Calculated properties

compound, space group, theory, remark, formation energy [eV/atom]
YPtP, P6̄m2, WC, doubtful: it includes the strain energy of another functional's geometry, -1.41